First-principles data

When Sc₂Tc₃Si₄ (space group P2₁/c, No. 14) is calculated with r2SCAN, the density is 6.14 g/cm³, the energy above competing phases is -112 meV/atom, the cohesive energy is 5.87 eV/atom and the states at Fermi level is 0.50 per eV per atom. When Pb₃SnO₈ (space group Immm, No. 71) is calculated with r2SCAN, the density is 8.86 g/cm³, the energy above competing phases is 11 meV/atom, the cohesive energy is 4.05 eV/atom and the states at Fermi level is 0.02 per eV per atom. When YHfZr₂N₄ (space group R3m, No. 160) is calculated with r2SCAN, the density is 8.43 g/cm³, the energy above competing phases is 25 meV/atom, the cohesive energy is 7.09 eV/atom and the states at Fermi level is 0.28 per eV per atom. We ran r2SCAN+rVV10 on bixbyite-type Zr₂ON₂ (space group Ibca, No. 73) and found that its density is 5.81 g/cm³, its energy above competing phases is 10 meV/atom and its cohesive energy is 7.33 eV/atom. We ran r2SCAN on Y₃ThN₄ (space group Cmmm, No. 65) and found that its density is 7.48 g/cm³, its energy above competing phases is 13 meV/atom, its cohesive energy is 6.58 eV/atom and its states at Fermi level is 0.17 per eV per atom. When Ti₄InAlN₂ (space group Pmma, No. 51) is calculated with r2SCAN, the density is 5.48 g/cm³, the energy above competing phases is 3 meV/atom, the cohesive energy is 5.53 eV/atom and the states at Fermi level is 0.50 per eV per atom. We ran r2SCAN+rVV10 on ZnSn₂Sb₃ (space group P4̄m2, No. 115) and found that its density is 7.12 g/cm³, its energy above competing phases is 263 meV/atom, its cohesive energy is 2.63 eV/atom and its states at Fermi level is 0.49 per eV per atom. When LaAg₂Si₂ (space group I4/mmm, No. 139) is calculated with r2SCAN, the density is 6.90 g/cm³, the energy above competing phases is -29 meV/atom and the states at Fermi level is 0.25 per eV per atom. When SiAsS (space group P-1) is calculated with r2SCAN+D4, the density is 3.20 g/cm³ and the energy above competing phases is 67 meV/atom. We ran r2SCAN on Ba2Si3 (space group Cmcm) and found that its density is 4.33 g/cm³, its energy above competing phases is 24 meV/atom, its cohesive energy is 4.09 eV/atom and its states at Fermi level is 0.40 per eV per atom. We ran r2SCAN+rVV10 on AgCuSnTe₃ (space group Cc, No. 9) and found that its density is 6.11 g/cm³, its energy above competing phases is 34 meV/atom and its cohesive energy is 3.18 eV/atom. We ran r2SCAN+rVV10 on PTeS₃ (space group P2₁/m, No. 11) and found that its density is 3.58 g/cm³, its energy above competing phases is 220 meV/atom, its cohesive energy is 2.99 eV/atom and its states at Fermi level is 0.19 per eV per atom. We ran r2SCAN+U on barium nickel tantalate (space group P3̄m1, No. 164) and found that its density is 7.95 g/cm³ and its energy above competing phases is -55 meV/atom. As measured, it has a density of 8.017 g/cm³ (1:2 ordered hexagonal perovskite, theoretical density from lattice parameters). We ran r2SCAN on KSc₃Se₄ (space group P6₃/mmc, No. 194) and found that its density is 4.40 g/cm³, its energy above competing phases is 18 meV/atom, its cohesive energy is 4.72 eV/atom and its states at Fermi level is 0.47 per eV per atom. When Pb₂Ti₃O₈ (space group C2/m, No. 12) is calculated with r2SCAN+rVV10, the density is 6.43 g/cm³, the energy above competing phases is 39 meV/atom and the cohesive energy is 6.11 eV/atom. We ran r2SCAN on sodium gallium hydride (space group Cmcm, No. 63) and found that its density is 2.06 g/cm³, its energy above competing phases is -17 meV/atom and its cohesive energy is 2.37 eV/atom. When Nb₂RuB₂ (space group P4/mnc, No. 128) is calculated with r2SCAN, the density is 8.64 g/cm³, the energy above competing phases is 33 meV/atom, the cohesive energy is 7.00 eV/atom and the states at Fermi level is 0.54 per eV per atom. When Sc₃Ag₄ (space group I4/mmm, No. 139) is calculated with r2SCAN, the density is 6.90 g/cm³, the energy above competing phases is 28 meV/atom, the cohesive energy is 3.61 eV/atom and the states at Fermi level is 0.43 per eV per atom. We ran r2SCAN+rVV10 on ZnCN2 (space group I-42d) and found that its density is 3.42 g/cm³, its energy above competing phases is -121 meV/atom and its cohesive energy is 4.91 eV/atom. We ran r2SCAN+U on CaV₄O₉ (space group P4/n, No. 85) and found that its density is 3.73 g/cm³ and its energy above competing phases is 8 meV/atom. When Sr3Ga3Ge2TaO14 (space group P321) is calculated with r2SCAN, the density is 5.42 g/cm³, the energy above competing phases is -19 meV/atom and the cohesive energy is 5.58 eV/atom. When Cu₃Au₁₃ (space group Amm2, No. 38) is calculated with r2SCAN, the density is 17.28 g/cm³, the energy above competing phases is 19 meV/atom, the cohesive energy is 3.52 eV/atom and the states at Fermi level is 0.27 per eV per atom. When ScGaO3 (space group P63cm) is calculated with r2SCAN+rVV10, the density is 5.01 g/cm³, the energy above competing phases is -4 meV/atom and the cohesive energy is 6.19 eV/atom. We ran r2SCAN on L12 FePd₃ and found that its density is 10.81 g/cm³, its energy above competing phases is 2 meV/atom, its cohesive energy is 4.39 eV/atom and its states at Fermi level is 0.46 per eV per atom.